First-principles data

r2SCAN on HSE06 geometries predicts that the lutetium–niobium complex (LuHf–NbHf) in monoclinic HfO$_{2}$ (charge +1, spin 1/2, about C1 symmetry) has a net spin magnetization summed over all Hf sites of -0.04 electrons, a net spin magnetization summed over all Lu sites of 0.00 electrons, a net spin magnetization summed over all Nb sites of 0.00 electrons and a net spin magnetization summed over all O sites of 1.04 electrons.

PBEsol on HSE06 geometries gives the hafnium–silicon complex (HfSi–SiN) in beta-N$_{4}$Si$_{3}$ (P6$_{3}$/m) (charge -2, spin 1/2, on the N site with 3 Si at a mean 1.74 Å, about C1 symmetry) a net spin magnetization summed over all Hf sites of 0.17 electrons, a net spin magnetization summed over all N sites of 0.29 electrons and a net spin magnetization summed over all Si sites of 0.54 electrons.

PBEsol on HSE06 geometries gives the hafnium–zinc complex (HfIn–ZnIn) in bixbyite In$_{2}$O$_{3}$ (Ia-3) (charge +1, spin 1/2, on the In site with 6 O at a mean 2.19 Å and the In site with 6 O at a mean 2.19 Å, about C1 symmetry) (remark: a lower, rearranged state exists) a net spin magnetization summed over all Hf sites of 0.00 electrons, a net spin magnetization summed over all In sites of -0.01 electrons, a net spin magnetization summed over all O sites of 0.95 electrons and a net spin magnetization summed over all Zn sites of 0.06 electrons.

HSE06 hybrid DFT gives the hafnium–hafnium complex (HfLa–HfLa) in A-La$_{2}$O$_{3}$ (charge +1, spin 1/2, about C1 symmetry) (remark: this charge is never the stable one) a net spin magnetization summed over all Hf sites of 0.13 electrons, a net spin magnetization summed over all La sites of 0.41 electrons and a net spin magnetization summed over all O sites of 0.46 electrons.

PBEsol on HSE06 geometries gives N on O's site next to Y on Hf's site in HfSiO4 (I41/amd) (charge 0, spin 1, about Cs symmetry) a net spin magnetization summed over all Hf sites of -0.01 electrons, a net spin magnetization summed over all N sites of 1.51 electrons, a net spin magnetization summed over all O sites of 0.48 electrons, a net spin magnetization summed over all Si sites of 0.00 electrons and a net spin magnetization summed over all Y sites of 0.01 electrons.